{"compound": "cesium strontium hydride (CsSrH₃)", "space_group": "Pm3̄m", "method": "r²SCAN", "theoretical density [g cm⁻³]": 3.23, "cohesive energy Ec [eV per atom]": 2.38}
{"compound": "sodium thioarsenate", "space_group": "I4̄3m", "method": "r²SCAN", "total (electronic + ionic) dielectric constant": 12}
{"compound": "SrMnSbF", "space_group": "P4/nmm", "method": "HSE06", "theoretical band gap Eg [eV]": 1.5}
{"compound": "potassium trichloride", "space_group": "P2₁", "method": "r2SCAN+rVV10", "theoretical band gap Eg [eV]": 2.9}